DFT results

magnesium zinc oxide Mg7ZnO8 (space group P2/m) by PBE -> calculated band gap Eg 3.6 eV
yttrium fluoride (YF3) (space group Pnma) by HSE06@PBE -> calculated band gap Eg 10.0 eV
strontium zirconium titanium oxide Sr2ZrTiO6 (space group Pmm2) by LDA -> calculated band gap Eg 2.4 eV
potassium ruthenium molybdenum oxide K2RuMoO6 (space group P4/mmm) by PBE -> calculated band gap Eg 0.0 eV
bcc niobium, at 8 GPa by PBE -> calculated band gap Eg 0.0 eV [measured: Nb (Im-3m) at ambient pressure: band gap = 0 eV (a metal, no gap)]
NiFe (space group P4/nmm), -2% biaxial strain in the (110) plane by r2SCAN -> calculated band gap Eg 0.0 eV
lanthanum yttrium aluminum oxide LaYAl2O6 (space group Imm2) by GW (G₀W₀@PBE) -> calculated band gap Eg 6.1 eV
hafnium zirconium chromium nitride HfZrCrN3 (space group P3m1), +0.75% uniaxial strain along [1-100] by HSE06 -> calculated band gap Eg 0.0 eV
tungsten tantalum silicide W3TaSi8 (space group P2/m) by r2SCAN -> calculated band gap Eg 0.0 eV
yttrium indium aluminum nitride Y2InAlN4 (space group P3m1) by SCAN -> calculated band gap Eg 1.5 eV
anatase (titanium dioxide), +3% biaxial strain in the (100) plane, other dimensions held by HSE06 -> calculated band gap Eg 3.6 eV [measured: unstrained TiO2 (anatase, I41/amd): band gap = 3.2 eV (bulk value)]
La2 Ni1 S6 Si1 (space group P4/mmm) by r2SCAN -> calculated band gap Eg 0.0 eV
intermetallic IrRhPt6 (space group P-6m2), -3.6% biaxial strain in the (0001) plane by PBE -> calculated band gap Eg 0.0 eV
hexagonal copper(II) selenide, at 2.5 GPa by optB88-vdW -> calculated band gap Eg 0.0 eV
GeSi6C7 (space group R3m) by B3LYP -> calculated band gap Eg 3.3 eV
HfCoNiSi2 (space group I-4m2), -0.75% biaxial strain in the (100) plane by PBEsol -> calculated band gap Eg 0.0 eV